Calculated properties

According to r2SCAN+rVV10, Li$_{2}$HgSn$_{2}$F$_{12}$ in Cmm2, orthorhombic has a net magnetization of 0.00 μB/atom. At the r2SCAN+rVV10 level, Li$_{7}$Ga$_{9}$S$_{16}$ in P1, triclinic shows a net magnetization of 0.00 μB/atom. According to PET-MAD, the SrCuGe(10-12) surface in P6$_{3}$/mmc, hexagonal has a MLIP molecular adsorption energy of NH$_{3}$ (MLIP-relaxed structures) of -0.66 eV. At the HSEsol level, PbCu$_{16}$Zn$_{8}$Si$_{7}$Te$_{32}$ in P-42m, tetragonal shows a cell volume per atom of 26.5 Å^3/atom.